Calculated properties

Q: What does revTPSS give for tetragonal TiTa$_{2}$Mn (space group P4/mmm, tetragonal)?
A: The volume is 15.5 Å³/atom.

Task: estimate the r2SCAN meta-GGA result for LaSe2 (space group Pma2).
Answer: volume 26.2 Å³/atom

Task: estimate the PET-OMAD-S (machine-learned potential) result for TaCuGe2 (space group P4/mmm).
Answer: volume 15.0 Å³/atom

Task: estimate the SevenNet-l3i5 (machine-learned potential) result for CoMnO3 (space group R-3).
Answer: volume 10.1 Å³/atom

Task: estimate the MACE-MPA-0 (machine-learned potential) result for cubic In$_{2}$MnCuF$_{6}$ (space group Fm$\bar{3}$m, cubic).
Answer: volume 15.4 Å³/atom

Task: estimate the GAM result for hexagonal Co$_{6}$ZnGaSn$_{4}$ (space group P6/mmm, hexagonal) (remark: doubtful).
Answer: volume 17.0 Å³/atom

Task: estimate the r2SCAN meta-GGA result for tetragonal In$_{2}$PBi (space group I$\bar{4}$2d, tetragonal).
Answer: volume 31.4 Å³/atom

Task: estimate the r2SCAN meta-GGA result for monoclinic ZnCdHgSe$_{2}$Te (space group Cm, monoclinic).
Answer: volume 28.8 Å³/atom

Task: estimate the DFT (PBEsol) result for cubic WSi (space group P2$_{1}$3, cubic).
Answer: volume 14.2 Å³/atom

Task: estimate the GFN1-xTB (tight binding) result for tetragonal In$_{2}$AlP$_{2}$As (space group I$\bar{4}$m2, tetragonal).
Answer: volume 24.8 Å³/atom

Q: What does PET-OMAD-S (machine-learned potential) give for tetragonal LaPt$_{2}$Au (space group P4/mmm, tetragonal)?
A: The volume is 19.3 Å³/atom.

Task: estimate the r2SCAN meta-GGA result for orthorhombic Ti$_{2}$In (space group Cmcm, orthorhombic) ((001) plane strained biaxially by -0.75%).
Answer: volume 18.2 Å³/atom